{"formula": "Ru(CO)3(a) → Ru(CO)2(a) + CO(a) on the (110) face of CsCl-prototype RuSi terminated by both Ru and Si", "xc": "harmonic transition-state theory on rev-vdW-DF2", "remark": "this method missed its lab check on barriers", "log₁₀ of the forward rate constant k_f (s⁻¹) at 200 °C": 5.8, "log₁₀ of the forward rate constant k_f (s⁻¹) at 300 °C": 7.0, "log₁₀ of the forward rate constant k_f (s⁻¹) at 400 °C": 7.9, "log10 of the reverse rate constant in s⁻¹ at 300 °C, per site at unit coverages": 5.2}
{"formula": "the reaction Al(N(CH3)2)3F* → Al(N(CH3)2)3* + F* on Al-terminated RuAl(100)", "xc": "harmonic transition-state theory on optB88-vdW//rev-vdW-DF2", "remark": "the same calculation in rev-vdW-DF2 missed its lab check on barriers", "log₁₀ of the forward rate constant k_f (s⁻¹) at 200 °C": 8.5, "log₁₀ of the forward rate constant k_f (s⁻¹) at 300 °C": 9.4, "log₁₀ of the forward rate constant k_f (s⁻¹) at 400 °C": 10.0, "log10 of the reverse rate constant in s⁻¹ at 300 °C, per site at unit coverages": 9.6}
{"formula": "CHNH2* dissociation to NH2* + CH* on Si-terminated MoSi2(112) (tetragonal phase)", "xc": "harmonic transition-state theory on r2SCAN+rVV10//rev-vdW-DF2", "remark": "the same calculation in rev-vdW-DF2 missed its lab check on barriers; the surface itself rearranges", "log₁₀ of the forward rate constant k_f (s⁻¹) at 200 °C": 6.9, "log₁₀ of the forward rate constant k_f (s⁻¹) at 300 °C": 7.9, "log₁₀ of the forward rate constant k_f (s⁻¹) at 400 °C": 8.6, "log10 of the reverse rate constant in s⁻¹ at 300 °C, per site at unit coverages": -7.2}
{"formula": "CH3CO* dissociation to CH3C* + O* at the (110) surface of molybdenum", "xc": "harmonic transition-state theory on rev-vdW-DF2", "remark": "this method missed its lab check on barriers", "log₁₀ of the forward rate constant k_f (s⁻¹) at 200 °C": 10.8, "log₁₀ of the forward rate constant k_f (s⁻¹) at 300 °C": 11.2, "log₁₀ of the forward rate constant k_f (s⁻¹) at 400 °C": 11.5, "log10 of the reverse rate constant in s⁻¹ at 300 °C, per site at unit coverages": -4.0}
{"formula": "reaction chd* → cyclo[CH2CHCHCHCHCH]* + H* on Si-terminated Mo3Si(110)", "case": "chd: 1,3-cyclohexadiene", "xc": "harmonic transition-state theory on optB88-vdW//rev-vdW-DF2", "remark": "the same calculation in rev-vdW-DF2 missed its lab check on barriers", "log₁₀ of the forward rate constant k_f (s⁻¹) at 200 °C": 4.9, "log₁₀ of the forward rate constant k_f (s⁻¹) at 300 °C": 6.4, "log₁₀ of the forward rate constant k_f (s⁻¹) at 400 °C": 7.3, "log10 of the reverse rate constant in s⁻¹ at 300 °C, per site at unit coverages": 8.1, "log10 of the reactive uptake coefficient per gas-surface collision at T = 300 °C": -0.3}
{"formula": "AlH* → Al* + H* step on the (110) surface of RhAl with mixed Al/Rh termination", "xc": "harmonic transition-state theory on optB88-vdW//rev-vdW-DF2", "remark": "the same calculation in rev-vdW-DF2 missed its lab check on barriers", "log₁₀ of the forward rate constant k_f (s⁻¹) at 200 °C": 9.0, "log₁₀ of the forward rate constant k_f (s⁻¹) at 300 °C": 9.7, "log₁₀ of the forward rate constant k_f (s⁻¹) at 400 °C": 10.2, "log10 of the reverse rate constant in s⁻¹ at 300 °C, per site at unit coverages": 10.2}
{"formula": "splitting of Ti(NH3)Cl* into TiCl* + NH3* on the mixed nitrogen/titanium-terminated TiN(100) surface", "xc": "harmonic transition-state theory on optB88-vdW//rev-vdW-DF2", "remark": "the same calculation in rev-vdW-DF2 missed its lab check on barriers", "log₁₀ of the forward rate constant k_f (s⁻¹) at 200 °C": 6.8, "log₁₀ of the forward rate constant k_f (s⁻¹) at 300 °C": 7.8, "log₁₀ of the forward rate constant k_f (s⁻¹) at 400 °C": 8.6, "log10 of the reverse rate constant in s⁻¹ at 300 °C, per site at unit coverages": 10.7}
{"formula": "reaction Ru(tmm)(CO)3* + O* → Ru(CH2C(CH)CH2)(CO)3* + OH* on Ru(0001)", "case": "tmm: trimethylenemethane", "xc": "harmonic transition-state theory on rev-vdW-DF2", "remark": "this method missed its lab check on barriers", "log10 of the forward reaction rate per site in s⁻¹ at unit coverages and 200 °C": -1.9, "log10 of the forward reaction rate per site in s⁻¹ at unit coverages and 300 °C": 0.6, "log10 of the forward reaction rate per site in s⁻¹ at unit coverages and 400 °C": 2.4}
{"formula": "reaction CO2* → CO* + O* on Al/Ni-terminated NiAl(110) precovered with 8.5 CO per nm²", "case": "0.94 nm² cell", "xc": "harmonic transition-state theory on RPBE//rev-vdW-DF2", "remark": "the surface itself rearranges; the reactant is unbound in this method, so this means little", "log₁₀ of the forward rate constant k_f (s⁻¹) at 200 °C": -7.6, "log₁₀ of the forward rate constant k_f (s⁻¹) at 300 °C": -4.4, "log₁₀ of the forward rate constant k_f (s⁻¹) at 400 °C": -2.1}
{"formula": "the reaction cyclo[C(CH2)CHCHCHCH]* + O* → cyclo[C(CH)CHCHCHCH]* + OH* on Ir(111)", "xc": "harmonic transition-state theory on r2SCAN+rVV10//rev-vdW-DF2", "remark": "the same calculation in rev-vdW-DF2 missed its lab check on barriers", "log10 of the forward reaction rate per site in s⁻¹ at unit coverages and 200 °C": -3.0, "log10 of the forward reaction rate per site in s⁻¹ at unit coverages and 300 °C": -0.2, "log10 of the forward reaction rate per site in s⁻¹ at unit coverages and 400 °C": 1.8, "log10 of the reverse rate constant in s⁻¹ at 300 °C, per site at unit coverages": 6.9}
{"formula": "reaction SiN(C(CH3)(NCH3))(CH3)* → Me-amd* + Si* on Sc/Si-terminated ScSi(010) (axes c < a < b)", "case": "Me-amd: N,N'-dimethylacetamidinate", "xc": "harmonic transition-state theory on RPBE//rev-vdW-DF2", "remark": "the program warned about an electronic state", "log₁₀ of the forward rate constant k_f (s⁻¹) at 200 °C": 12.2, "log₁₀ of the forward rate constant k_f (s⁻¹) at 300 °C": 12.3, "log₁₀ of the forward rate constant k_f (s⁻¹) at 400 °C": 12.4, "log10 of the reverse rate constant in s⁻¹ at 300 °C, per site at unit coverages": -0.4}
{"formula": "SiH3Cl* dissociation to SiH3* + Cl* on the Ti5Si3(0001) surface exposing both Si and Ti", "xc": "harmonic transition-state theory on r2SCAN+rVV10//rev-vdW-DF2", "remark": "the same calculation in rev-vdW-DF2 missed its lab check on barriers; run without spin, with rev-vdW-DF2's change with spin added; the program warned about an electronic state; an earlier saddle may be higher; it probably has a faster way to split; no saddle, and the path may rise further", "log₁₀ of the forward rate constant k_f (s⁻¹) at 200 °C": 12.2, "log₁₀ of the forward rate constant k_f (s⁻¹) at 300 °C": 12.3, "log₁₀ of the forward rate constant k_f (s⁻¹) at 400 °C": 12.4, "log10 of the reverse rate constant in s⁻¹ at 300 °C, per site at unit coverages": -1.1, "log10 of the reactive uptake coefficient per gas-surface collision at T = 300 °C": 0.0}
{"formula": "splitting of Al(CH2CHCH2)(C2H5)2* into Al(CH2CHCH2)(C2H5)* + C2H5* on the mixed aluminum/iridium-terminated IrAl(110) surface", "xc": "harmonic transition-state theory on optB88-vdW//rev-vdW-DF2", "remark": "the same calculation in rev-vdW-DF2 missed its lab check on barriers", "log₁₀ of the forward rate constant k_f (s⁻¹) at 200 °C": 12.4, "log₁₀ of the forward rate constant k_f (s⁻¹) at 300 °C": 12.5, "log₁₀ of the forward rate constant k_f (s⁻¹) at 400 °C": 12.5, "log10 of the reverse rate constant in s⁻¹ at 300 °C, per site at unit coverages": 8.6, "log10 of the reactive uptake coefficient per gas-surface collision at T = 300 °C": 0.0}
{"formula": "elementary step SiH* + * → H* + Si* on Rh(211) with 20.6 Si/nm² pre-adsorbed", "case": "1.07 nm² cell", "xc": "harmonic transition-state theory on optB88-vdW//rev-vdW-DF2", "remark": "the same calculation in rev-vdW-DF2 missed its lab check on clean surfaces' barriers; the surface itself rearranges; the layer rearranges into a lower form than its reference; the layer has a lower arrangement that the search missed; the barrier may be too high, as the path starts above the reactants' lowest state; counts from the reactant's rearranged layer; the top may be too high, as its layer is in a higher form than the reactant's; a lower path, on which other bonds change too, may exist", "log₁₀ of the forward rate constant k_f (s⁻¹) at 200 °C": -0.1, "log₁₀ of the forward rate constant k_f (s⁻¹) at 300 °C": 2.2, "log₁₀ of the forward rate constant k_f (s⁻¹) at 400 °C": 3.7}
{"formula": "SiHCl2* dissociation to SiHCl* + Cl* at the (111) surface of copper", "xc": "harmonic transition-state theory on RPBE//rev-vdW-DF2", "log₁₀ of the forward rate constant k_f (s⁻¹) at 200 °C": 8.4, "log₁₀ of the forward rate constant k_f (s⁻¹) at 300 °C": 9.2, "log₁₀ of the forward rate constant k_f (s⁻¹) at 400 °C": 9.8, "log10 of the reverse rate constant in s⁻¹ at 300 °C, per site at unit coverages": 10.4}
{"formula": "the reaction AlHCl* → AlCl* + H* on Al-terminated θ-CuAl2(001)", "xc": "harmonic transition-state theory on r2SCAN+rVV10//rev-vdW-DF2", "remark": "the same calculation in rev-vdW-DF2 missed its lab check on barriers", "log₁₀ of the forward rate constant k_f (s⁻¹) at 200 °C": 6.2, "log₁₀ of the forward rate constant k_f (s⁻¹) at 300 °C": 7.4, "log₁₀ of the forward rate constant k_f (s⁻¹) at 400 °C": 8.2, "log10 of the reverse rate constant in s⁻¹ at 300 °C, per site at unit coverages": 11.0}
{"formula": "SiCl3F* dissociation to SiCl2F* + Cl* on the CoSi(100) surface exposing both Co and Si", "xc": "harmonic transition-state theory on RPBE//rev-vdW-DF2", "remark": "DFT didn't follow the whole path; the reactant is unbound in this method, so this means little", "log₁₀ of the forward rate constant k_f (s⁻¹) at 200 °C": 6.3, "log₁₀ of the forward rate constant k_f (s⁻¹) at 300 °C": 7.3, "log₁₀ of the forward rate constant k_f (s⁻¹) at 400 °C": 8.0}
{"formula": "CH2CO* dissociation into CH2* and CO* on W(110)", "xc": "harmonic transition-state theory on rev-vdW-DF2", "remark": "this method missed its lab check on barriers", "log₁₀ of the forward rate constant k_f (s⁻¹) at 200 °C": 6.1, "log₁₀ of the forward rate constant k_f (s⁻¹) at 300 °C": 7.3, "log₁₀ of the forward rate constant k_f (s⁻¹) at 400 °C": 8.2, "log10 of the reverse rate constant in s⁻¹ at 300 °C, per site at unit coverages": 4.4, "log10 of the reactive uptake coefficient per gas-surface collision at T = 300 °C": 0.0}
{"formula": "the reaction Ta(CH3)2Cl* → Ta(CH3)2* + Cl* on N-terminated ε-TaN(10-11)", "xc": "harmonic transition-state theory on optB88-vdW//rev-vdW-DF2", "remark": "the same calculation in rev-vdW-DF2 missed its lab check on barriers", "log₁₀ of the forward rate constant k_f (s⁻¹) at 200 °C": 10.9, "log₁₀ of the forward rate constant k_f (s⁻¹) at 300 °C": 11.3, "log₁₀ of the forward rate constant k_f (s⁻¹) at 400 °C": 11.5, "log10 of the reverse rate constant in s⁻¹ at 300 °C, per site at unit coverages": 6.6}
{"formula": "AlClI* ⟶ AlCl* + I* at the Al-terminated (110) facet of γ-phase TiAl", "xc": "harmonic transition-state theory on rev-vdW-DF2", "remark": "this method missed its lab check on barriers", "log₁₀ of the forward rate constant k_f (s⁻¹) at 200 °C": 10.4, "log₁₀ of the forward rate constant k_f (s⁻¹) at 300 °C": 10.8, "log₁₀ of the forward rate constant k_f (s⁻¹) at 400 °C": 11.0, "log10 of the reverse rate constant in s⁻¹ at 300 °C, per site at unit coverages": 11.7}
{"formula": "the reaction Ti(CH3CH(CH3)O)4* → Ti(CH3CH(CH3)O)3* + CH3CH(CH3)O* on Si-terminated C49-TiSi2(021) (axes a < c < b)", "xc": "harmonic transition-state theory on optB88-vdW//rev-vdW-DF2", "remark": "the same calculation in rev-vdW-DF2 missed its lab check on barriers", "log₁₀ of the forward rate constant k_f (s⁻¹) at 200 °C": 9.8, "log₁₀ of the forward rate constant k_f (s⁻¹) at 300 °C": 10.3, "log₁₀ of the forward rate constant k_f (s⁻¹) at 400 °C": 10.7, "log10 of the reverse rate constant in s⁻¹ at 300 °C, per site at unit coverages": 3.8, "log10 of the reactive uptake coefficient per gas-surface collision at T = 300 °C": 0.0}
{"formula": "hydrogen transfer from adsorbed CHNH2 to the Si-terminated HfSi(210) surface (b < c < a setting) to form adsorbed CNH2", "xc": "harmonic transition-state theory on RPBE//rev-vdW-DF2", "log₁₀ of the forward rate constant k_f (s⁻¹) at 200 °C": 2.1, "log₁₀ of the forward rate constant k_f (s⁻¹) at 300 °C": 4.0, "log₁₀ of the forward rate constant k_f (s⁻¹) at 400 °C": 5.4, "log10 of the reverse rate constant in s⁻¹ at 300 °C, per site at unit coverages": 7.6}
{"formula": "reaction Me-amd* → CH3NC(CH3)NCH2* + H* on Ni-terminated δ-Ni2Si(100) (axes b < a < c)", "case": "Me-amd: N,N'-dimethylacetamidinate", "xc": "harmonic transition-state theory on r2SCAN+rVV10//rev-vdW-DF2", "remark": "the same calculation in rev-vdW-DF2 missed its lab check on barriers", "log₁₀ of the forward rate constant k_f (s⁻¹) at 200 °C": 5.7, "log₁₀ of the forward rate constant k_f (s⁻¹) at 300 °C": 7.0, "log₁₀ of the forward rate constant k_f (s⁻¹) at 400 °C": 7.9, "log10 of the reverse rate constant in s⁻¹ at 300 °C, per site at unit coverages": 7.0}
{"formula": "the reaction Ta(N(CH3)2)3* → Ta(N(CH3)2)2* + N(CH3)2* on Si-terminated TaSi2(10-12)", "xc": "harmonic transition-state theory on optB88-vdW//rev-vdW-DF2", "remark": "the same calculation in rev-vdW-DF2 missed its lab check on barriers; the barrier may be too low, as DFT didn't follow the whole path", "log₁₀ of the forward rate constant k_f (s⁻¹) at 200 °C": 8.8, "log₁₀ of the forward rate constant k_f (s⁻¹) at 300 °C": 9.6, "log₁₀ of the forward rate constant k_f (s⁻¹) at 400 °C": 10.1, "log10 of the reverse rate constant in s⁻¹ at 300 °C, per site at unit coverages": 6.5}